DFT results

a-SiO2 with a surface OH coverage of 4.1 per nm², reaction O-[C5H13O2Si]* + RuCp2 → O-Ru(C5H5)* + [C5H13O2Si]C5H5 (RuCp2 = bis(cyclopentadienyl)ruthenium) at a full inhibitor layer of trimethoxy(propyl)silane (bound by Si(nPr)(OMe)3 + H* → SiC5H13O2* + CH4O; 2.8 per nm²), 1.45 nm² cell / rev-vdW-DF2//r²SCAN+rVV10 (remark: not checked against measurements; from a constrained structure, not a true saddle; one patch of a glass that a learned potential made; the slab has a lower form) / apparent barrier (transition state vs. separated reactants): 4.82 eV / activation energy from the adsorbed state: 5.30 eV